First-principles data

Task: estimate the HSE06@PBE result for CdMgSTe (space group R3m, #160) (+3% biaxial strain in the (10-10) plane).
Answer: theoretical smallest direct gap 1.106 eV

Task: estimate the HSE06@PBE result for AlInN2 (space group Amm2).
Answer: theoretical smallest direct gap 1.182 eV
As measured, Al0.5In0.5N (alloy, wurtzite, P63mc) has an optical gap of 2.56 eV (film, sputtered on sapphire, degenerate n-type 10^20-10^21 cm-3, Burstein-Moss shifted).

Task: estimate the HSE06@PBE result for Mg<sub>3</sub>Zn<sub>5</sub>S<sub>7</sub>Se (space group P3m1, #156) (+1% biaxial strain in the (11-20) plane).
Answer: theoretical smallest direct gap 2.703 eV

Q: What does PBEsol+D3 give for Zn4TeSe3 (space group P-43m) (at 4 GPa)?
A: The theoretical smallest direct gap is 1.077 eV.

Task: estimate the HSE06@PBE result for LuGaO<sub>3</sub> (space group P6<sub>3</sub>/mmc, #194) (+1% biaxial strain in the (0001) plane).
Answer: theoretical smallest direct gap 4.720 eV

Q: What does PBE+D3 give for In2Al8P5Sb5 (space group Cm) (+1.5% uniaxial strain along [010])?
A: The theoretical smallest direct gap is 0.617 eV.

Task: estimate the r²SCAN result for RbAu (rubidium auride) (space group Pm-3m, #221).
Answer: theoretical smallest direct gap 1.919 eV

Q: What does PBE0@PBE give for Li2TaNbS6 (space group R3)?
A: The theoretical smallest direct gap is 2.412 eV.

Task: estimate the PBE+D3(BJ) result for WSe3 (space group P4/ncc) (-0.5% biaxial strain in the (001) plane).
Answer: theoretical smallest direct gap 0.397 eV

Task: estimate the HSE06@PBE result for MgB<sub>2</sub>Br<sub>8</sub> (space group P-3m1, #164) (at 2 GPa).
Answer: theoretical smallest direct gap 2.798 eV

Q: What does PBE+SOC give for a sheet of TlI?
A: The theoretical smallest direct gap is 2.487 eV.

Task: estimate the PBE0@PBE result for LuTaN<sub>2</sub>F<sub>2</sub> (space group P-4m2, #115).
Answer: theoretical smallest direct gap 4.563 eV